Simulation summary

SG4 run on Sr4SiGe3 [Pmm2], Pb substituting for Ge (site 3 of 3), 1 in 12 finished: electronic DOS in a window of about ±0.4 eV centered on the Fermi energy = 0.433 states/eV per atom
r2SCAN+rVV10 run on double perovskite Ba2LiOsO6, neutral antisite Li on the Os sublattice (LiOs), 40 atoms per supercell finished: electronic DOS in a window of about ±0.4 eV centered on the Fermi energy = 0.452 states/eV per atom
PBEsol+DMFT run on hexagonal Fe3Sn, Si dopant on a Sn site (SiSn), doped with 16.7% silicon finished: largest local d moment surviving at long times in the paramagnet = 2.022 μ_B, largest instantaneous d-shell moment m_inst = 2.441 μ_B
PBEsol run on Pd7Al3 [C2/m] finished: bulk modulus B = 183 GPa
r2SCAN run on MgHgZn4Te6 [Cm], neutral Hg interstitial, 36-atom cell, from the pure elements finished: E_f = 1.38 eV
HSE12 run on CoAlSi [F-43m, No. 216] finished: electronic DOS in a window of about ±0.4 eV centered on the Fermi energy = 0.445 states/eV per atom
PBEsol run on Mg5Zn4(100) slab [I4/mmm, No. 139], 13.1 Å thick finished: γ_surf = 0.79 J/m2
HSEsol run on GaSiO3(10-10) slab [P-31m, No. 162], 8.1 Å thick finished: calculated electronic band gap = 4.50 eV